First-principles data

alpha-quartz silica, C substituting for Si adjacent to Sn substituting for Si (C_Si–Sn_Si), charge 0, atom: C with 4 O at 1.39 to 1.40 Å, part of the defect; r2SCAN; Bader charge of C (ground state) 2.29 e
Ru(0001) surface with a 1/4 ML p(2×2) oxygen adlayer in hcp hollow sites, C atom (bonded to H, O and 2 C) of intact adsorbed iPrOH, θ = 0.99 nm⁻²; r²SCAN on r²SCAN+rVV10 geometries; Bader charge of C (ground state) 0.47 e; Bader charge of C (with the core hole, counting its charge) -0.63 e; adsorbate's gain of Bader electrons with the core hole (which overstates the charge transfer) 0.32